DFT (r2SCAN) gives Pt on Ta's site in Ta4N3 (I4/mmm) (vacancy-ordered rock-salt structure, the lowest of the inequivalent sites) (remark: not checked against measurements; the ideal crystal is unstable in this method) a defect formation energy of dissolved Pt, chemical potentials fixed by bulk Pt and bulk Ta of 2.14 eV.